{"compound": "α-gallium nitride", "system": "Tc dopant on a Ga site, charge +2, spin 1, about C3v symmetry, nucleus: Ga with 4 N at 1.94 to 1.96 Å, 5.53 Å from the atom with the most spin, mean of 3 alike", "method": "r2SCAN on HSE06 geometries", "quadrupole coupling eQVzz/h of ⁶⁹Ga [MHz]": 5.70, "net spin on the atom (in its Voronoi cell) [electrons]": 0.000}
{"compound": "beta-gallium oxide", "space_group": "C2/m", "system": "Cl_O–Be_Ga pair, charge +1, spin 1/2, on the Ga site with 4 O at a mean 1.84 Å and the O site with 3 Ga at a mean 1.91 Å, about C1 symmetry, nucleus: Ga with 4 O at 1.82 to 1.94 Å, 1.94 Å from the atom with the most spin", "method": "DFT-HSE06", "remark": "the sign means little, as η is near 1", "quadrupole coupling eQVzz/h of ⁶⁹Ga [MHz]": 29.8, "field-gradient asymmetry η": 0.97}